* Sc2YGa2N5 [R3m]: LDA V/N 11 Å³/atom
* Ag2LiScF6 [Fm-3m], under 6 GPa pressure: LDA V/N 11 Å³/atom